Simulation summary

At the PBEsol (partly with r2SCAN force constants) + T-matrix and Boltzmann transport level, F at an interstitial site (F<sub>i</sub>) in zinc blende gallium phosphide (F-43m) (defect charge -1, concentration 1e20 cm⁻³, carrier-phonon scattering not included) (remark: the same calculation in r2SCAN missed its lab check on dopants that give free carriers; the defect's scattering is probably a little low) shows a κ<sub>ph</sub> at 300 K for a 20 nm phonon-boundary scattering length of 6.39 W m⁻¹ K⁻¹, a κ<sub>ph</sub> at 300 K for a 100 nm phonon-boundary scattering length of 13.7 W m⁻¹ K⁻¹ and a κ<sub>ph</sub> at 300 K for a 1000 nm phonon-boundary scattering length of 27.8 W m⁻¹ K⁻¹. According to LAK on r2SCAN geometries, an In atom (bonded to 6 O at 2.08 to 2.31 Å) in amorphous InGaZnO4 (cooled at 270 K/ps) (defect-free, quenched sample 8) (remark: such values missed their lab check, which had only other elements; a learned potential made the glass) has a C_Q (e²qQ/h) of ¹¹⁵In of -133 MHz. At the PBEsol on rescaled r2SCAN geometries level, I at an interstitial site (I<sub>i</sub>) in copper (Cu) (Fm-3m) (most stable site, I takes a site of Cu and pushes that atom out, I next to 13 Cu, host Cu displaced off the lattice sites, I taken from HI with release of H2) (remark: not checked against measurements; the small cell strains the interstitial, raising its energy) shows a solution energy without ZPE correction of 5.98 eV and an energy of dissolution (r2SCAN ZPVE included) of 5.99 eV. According to r2SCAN+rVV10, the reaction Zn* + pyridine(g) → Zn(py)* (py = pyridine) at a top Zn atom (originally bonded to 4 F and 1 O) on fluorinated wurtzite ZnO (10-10) surface with an F coverage of 11.9 nm⁻² (in-plane supercell area: 1.34 nm2) (remark: not checked against measurements; a state may be metastable; the surface is metastable, as it has a lower form) has a ΔE<sub>rxn</sub> for the ligand-uptake step of -1.37 eV. According to transition-state theory on rev-vdW-DF2//r2SCAN+rVV10, the reaction [C5H9O2]* + Hf(NMe2)4 → NMe2* + [C5H9O2]Hf(NMe2)3 (Hf(NMe2)4 = tetrakis(dimethylamido)hafnium) at a full inhibitor layer of pivalic acid (bound by tBuCOOH + OH* → C5H9O2* + H2O; 2.8 per nm²), less one molecule per cell, on amorphous SiO2 with 4.1 OH per nm² (1.45 nm² cell, gas at 10 Pa) (remark: not checked against measurements; an unconfirmed saddle; one patch of a glass that a learned potential made; the slab has a lower form; with estimated vibrations) has a log k (base 10, k in s⁻¹) for the surface reaction from the adsorbed state at 250 °C of -3.7. According to vdW-DF2, Sn(NMe2)4 adsorbed on bare Ir(111) (undissociated, 0.98 molecules/nm²) (remark: the same calculation in r2SCAN+rVV10 missed its lab check; partly dissociated, with a bond stretched by over 18%; at best metastable, as a reacted form is lower in r2SCAN+rVV10) has an adsorption energy, defined as E(adsorbate/surface) − E(surface) − E(free adsorbate) of -2.81 eV. According to RPBE//r2SCAN+rVV10, the reaction SiH3CH3(g) → SiH3* + CH3* (dissociative adsorption) at the two atoms of one dimer (bare Si and bare Si) on 2×1-reconstructed Si(001) with all other surface sites terminated by Cl (computational cell spanning 2.36 nm^2) (remark: r2SCAN+rVV10 missed its lab check on barriers; a higher saddle may lie on the way) has an activation energy from the adsorbed state of 1.42 eV, a ΔE<sub>TS</sub> (vs. separated reactants) of 1.39 eV and an E<sub>a</sub>,rev of 2.96 eV. At the ωB97M-V/C-PCM//B3LYP-D4 level, the aqueous cleavage of the Ge-O bond of GeH2(GeH3)-OH (a cluster model of germanium) by F⁻ (3 further explicit waters, etchant at 1 mol/L, associative path) (remark: this method missed its lab check; no saddle was found, so a constrained structure stands in for it) shows a ΔG‡(TS1) vs. separated reactants (Ge–F formation, 25 °C) of 59.3 kJ/mol and a ΔG<sub>TS2</sub> relative to the free reactants (Ge-O breaking, T = 25 °C) of 83.6 kJ/mol. According to HSE06 (relaxed in HSE06), Cl on O's site in amorphous In-Ga-Zn oxide (In:Ga:Zn = 1:2:1) (at an O site originally bonded to Ga at 1.84 Å, Ga at 1.93 Å, In at 2.10 Å, Zn at 2.30 Å, Fermi level at the conduction band minimum, against ½Cl2 and ½O2) (remark: a learned potential made the glass; not checked against measurements; one site in one model; the ion has left its site, so it's more like an interstitial near a neutral vacancy; includes a lasting rearrangement of the glass) has a formation energy at charge -1 of 3.18 eV. According to r²SCAN, a Li–Li defect pair (Li<sub>Ga</sub>–Li<sub>i</sub>) in wurtzite gallium nitride (charge -1, Cs symmetry, local vibrational mode: the 4th highest of 9 found about its light atoms, in a phonon gap) (remark: further local modes may be missing) has a fraction of the mode's kinetic energy on one N atom 2.07 Å from the defect Li atom of 0.26, a fraction of the mode's kinetic energy on one N atom 2.06 Å from the defect Li atom of 0.24, a fraction of the mode's kinetic energy on the defect Li atom that is farther from its nearest N of 0.24, a mode kinetic energy fraction on the defect Li with the shorter nearest-neighbor Li–N distance of 0.16 and an angle between the c axis and the displacement of the defect Li atom farther from its nearest N of 90 deg. According to HSE06 on r2SCAN geometries, an O atom (bonded to 2 In, 1 Ga and 1 Zn at 1.94 to 2.25 Å) in amorphous multicomponent oxide with In, Ga and Zn cations in a mole ratio of 2:1:1 (quenched structure 6, no defects) (remark: such values missed their lab check; a learned potential made the glass; the sign means little, as η is near 1) has a ¹⁷O NMR quadrupolar coupling parameter C_Q of 1.96 MHz. According to r2SCAN-D4/SMD//B3LYP-D4, the aqueous cleavage of the Si-Ge bond of Si(OSiH3)3-GeH3 (a cluster model of SiGe under its native oxide) by F⁻ (microsolvated by 3 extra waters, 1 mol/L etchant, associative route) (remark: this method missed its lab check; the change with temperature is unreliable; rough, as its top isn't a saddle; ωB97M-V's barriers for Ge and SiGe are far above those from measured etch rates) has a log10 of the per-bond transition state theory rate in s⁻¹ at 80 °C in 1 M etchant of 4.8. According to a collision-limit estimate on CCSD(T)//PBE0-D3(BJ), the gas-phase reaction NH2I → NHI + H (remark: not checked against measurements) has a maximum possible log10 k∞ at 200 °C, k∞ in s⁻¹ of -27.1, a maximum possible log10 k∞ at 300 °C, k∞ in s⁻¹ of -19.4 and a maximum possible log10 k∞ at 400 °C, k∞ in s⁻¹ of -14.0. At the rev-vdW-DF2 level, the reaction cyclo[CH(SiCl)CHCHCHCH]* → (Cp)* + SiCl* on Ni/Si-terminated NiSi(111) (remark: not checked against measurements) shows a Δ<sub>r</sub>E for separately adsorbed species of -0.80 eV. According to PBE0-D3(BJ), the gas-phase reaction Mo(CO)5(NMe3) → Mo(CO)4(NMe3) + CO has a Mo-C bond length to the leaving ligand in the reactant of 2.039 angstrom, a total Wiberg-Mayer bond order to the dissociating ligand of 0.83, a relaxed force constant of the bond that breaks of 205 N/m, a total Bader charge of the departing ligand in the reactant complex of -0.28 e and a D<sub>e</sub> to unrelaxed fragments of 191 kJ/mol. According to rev-vdW-DF2, HCO on Si-terminated tetragonal WSi<sub>2</sub>(112) (remark: this method missed its lab check) has an E<sub>form</sub> (ref. CH<sub>4</sub>(g), H<sub>2</sub>O(g), H<sub>2</sub>(g)) of 1.21 eV. According to HSE06 on r2SCAN geometries, a Ga atom (bonded to 5 O at 1.84 to 1.99 Å) in amorphous Ga2O3 (defect-free, quenched sample 3) (remark: such values missed their lab check; a learned potential made the glass) has a nuclear quadrupole coupling constant C_Q of ⁷¹Ga of -17.5 MHz. At the r²SCAN level, Cu on Zr's site in Zr (P63/mmc) (remark: not checked against measurements) shows a heat of solution of Cu from bulk copper of 0.57 eV. According to r²SCAN, Sb substituting for Si at the Σ5 (310)[001] symmetric tilt grain boundary in fluorite CoSi2 (substituting for Si 1.9 Å from the boundary plane, one solute atom per 0.89 nm²) (remark: not checked against measurements) has a segregation energy relative to a substitutional site in bulk CoSi<sub>2</sub> (negative = favorable segregation) of -0.52 eV. At the ωB97M-V//ωB97X-D3(BJ) level, RhCl(CO)<sub>3</sub>⁻(g) → Rh(CO)<sub>3</sub>(g) + Cl⁻(g) (remark: not checked against measurements) shows a dissociation energy at 0 K of 1.57 eV. According to r²SCAN, an O atom (neighbours Zn at 1.93 Å (which has 4 O), Zn at 2.00 Å (4 O), In at 2.15 Å (6 O), In at 2.37 Å (6 O); H at 2.27 Å; 2.28 Å from the defect) at interstitial H (charge 0; as H on metal; nearest metals Zn at 1.7 Å, Ga at 2.5 Å, In at 2.8 Å, Ga at 2.9 Å and In at 2.9 Å) in amorphous multicomponent oxide with In, Ga and Zn cations in a mole ratio of 3:2:1 (remark: a learned potential made the glass; this form is never the stable one in HSE06) has a site-projected s spin magnetisation (PAW sphere) of 0.008 electrons and a spin-up minus spin-down p occupancy of the atom's PAW sphere of 0.208 electrons. At the HSE06 on r2SCAN+rVV10 geometries level, a free-standing (001) film of 5 cation layers cut from rutile (P42/mnm) SnO2 (bare) (remark: not checked against measurements) shows a surface energy per unit area (mean of both faces) of 2.11 J m⁻², a total energy referenced to the bulk rutile structure (space group P42/mnm) of 1187.7 meV per cation and an unsigned vacuum potential jump ΔV<sub>vac</sub> between opposite faces of 0.00 eV. According to harmonic transition-state theory on optB88-vdW//rev-vdW-DF2, MoO<sub>2</sub>I<sub>2</sub>* → MoOI<sub>2</sub>* + O* on Mo(111) (remark: the same calculation in rev-vdW-DF2 missed its lab check on barriers; it probably has a faster way to split) has a log10 of the probability of reaction per surface impingement from the gas at 300 °C of 0.0. At the HSE06 on r2SCAN geometries level, an O atom (bonded to 2 In, 1 Ga and 1 Zn at 1.98 to 2.22 Å) in amorphous multicomponent oxide with In, Ga and Zn cations in a mole ratio of 2:2:1 (quenched structure 6, no defects) (remark: such values missed their lab check; a learned potential made the glass) shows a ¹⁷O NMR quadrupolar coupling parameter C_Q of -2.51 MHz. According to ωB97M-V/C-PCM//B3LYP-D4, the aqueous cleavage of the Si-H bond of Si(SiH3)3-H (a cluster model of silicon) by H3PO4 (3 further explicit waters, etchant at 1 mol/L, direct path with no adduct) (remark: this method missed its lab check) has an overall free-energy barrier ΔG‡ (25 °C, largest climb from the reactants or any earlier minimum) of 132.9 kJ/mol and a log10 of the per-bond transition state theory rate in s⁻¹ at 25 °C in 1 M etchant of -10.5. According to HSE06 on r2SCAN+rVV10 geometries, polar orthorhombic (Pca21) ZrO2 with Ti on 6.25% of the cation sites ((111) film at -3% biaxial strain, one quasi-random Zr30Ti2O64 cell) (remark: not checked against measurements) has a computed E<sub>gap</sub> (counting any defect levels) of 4.77 eV. At the B2GP-PLYP-D3(BJ)//ωB97X-D3(BJ) level, the gas-phase dissociative ionization e⁻ + SiOF(OH) → SiOF + OH⁺ + 2 e⁻ (remark: not checked against measurements) shows a thermochemical threshold at 0 K of 18.21 eV. According to rev-vdW-DF2, RuO3 adsorbed on Ru(0001) (remark: this method missed its lab check on binding energies) has a harmonic Gibbs free energy of adsorption at 10 Pa and 200 °C of -3.49 eV, a harmonic Gibbs free energy of adsorption at 10 Pa and 300 °C of -3.21 eV and a harmonic Gibbs free energy of adsorption at 10 Pa and 400 °C of -2.92 eV. At the CCSD(T)//ωB97X-D3(BJ) level, the gas-phase dissociative electron attachment e⁻ + BMe2(O2CH) → BMe2 + O2CH⁻ (remark: not checked against measurements) shows a thermochemical threshold at 0 K of 2.24 eV. According to LAK on r2SCAN geometries, an In atom (bonded to 6 O; 3.51 Å from the defect) at interstitial H (charge -1; as H on metal; nearest metals In at 2.0 Å, In at 2.1 Å, Zn at 2.4 Å, Zn at 2.6 Å and Zn at 2.7 Å) in amorphous In-Zn oxide (In:Zn = 1:3) (remark: such values missed their lab check, which had only other elements; a learned potential made the glass; usually not the lowest form at this charge) has a C_Q (e²qQ/h) of ¹¹⁵In of 153 MHz. At the r2SCAN+rVV10 level, rs-AlN with 16.7 cation% Er (unstressed, disorder represented by a single Al<sub>40</sub>Er<sub>8</sub>N<sub>48</sub> quasirandom cell) shows a volume per cation of 18.76 Å3. At the ωB97M-V on a saddle from the learned potential OrbMol-v2 level, the gas-phase protolysis RhCp(CO)2 + HCl → RhCl(CO)2 + CpH (remark: not checked against measurements; DFT didn't confirm this saddle) shows a singlet transition-state energy without ZPE relative to the free reactants of 87.4 kJ/mol.